Computed values

Compound & System & Method & Remark & Result \\
\hline
InGaZnO₄ in the amorphous state & O atom (of those within 4 Å) whose 1s level changes most at an O vacancy (charge +2) & r2SCAN with a full core hole & such values missed their lab check; a learned potential made the glass; some sites include a lasting rearrangement of the glass & O K-edge absorption onset shift relative to the same atom without the defect, maximum over 71 sites 1.02 eV; variability (1 SD) of the O K-edge absorption threshold shift across 71 sites 0.37 eV; chemical shift of the O K-edge NEXAFS onset from the same atom's defect-free value, mean across the 5 sites with 2 In and 1 Ga in the first coordination shell -0.47 eV; ΔE_onset(O K-edge), defect minus pristine at the same atom, mean of 3 sites bonded to 3 In -0.09 eV \\
H interstitial near the Si(001) interface with Si₂N₂O & site in a-Si₂N₂O at 0.1 Å from interface no. 2, bound to 1 N in the +1 state and to 1 Si in the -1 state & DFT (r2SCAN) & one site in one model; a metastable level in HSE06; its depth differs with its charge; the same calculation in HSE06 missed its lab check & (0/-1) charge transition level above the Si VBM 0.19 eV \\